With r²SCAN, we obtain for TiSi2 [P6222] (C40 structure, in shear on (0001) along [01-10], other stresses relaxed) a distance between the Si-Si neighbours that the load stretches most (at 28% shear strain) of 2.983 Å. With r²SCAN, we obtain for NiSi₂ [#225] (fluorite-type structure, in shear on (001) along [110], other stresses relaxed) (remark: past the peak, where the crystal may have given way; past the first instability in r2SCAN) a distance between the Si-Si neighbours that the load stretches most (at 40.2% shear strain) of 2.913 Å.